{"compound": "KIO3", "space_group": "P1", "method": "DFT (r2SCAN)", "remark": "doubtful", "calculated direct band gap [eV]": 3.283, "measured": "optical gap 4.02 eV (single crystal, 298 K, optical absorption edge)"}